First-principles data

r2SCAN meta-GGA run on Gd₂AgO₄ (Cmce, no. 64) finished: volume = 14.1 Å³ per atom
r2SCAN meta-GGA run on Sr2RhHfO6 (C2/m) finished: volume = 12.8 Å³ per atom
r2SCAN meta-GGA run on Ca₃Ni₂Sn₇ (Cmmm, no. 65) finished: volume = 24.1 Å³ per atom
r2SCAN meta-GGA run on Cs₂PbTe₂ (P2₁/c, no. 14) finished: volume = 50.6 Å³ per atom